First-principles data

GaAlO3 (R-3), (0001) surface, 4.5 Å film; PBE; mean nearest-neighbour (NN) spacing 1.825 Å; separation of the film's two opposite outermost atomic planes 2.797 Å; minimum atomic pair distance r$_{min}$ 1.803 Å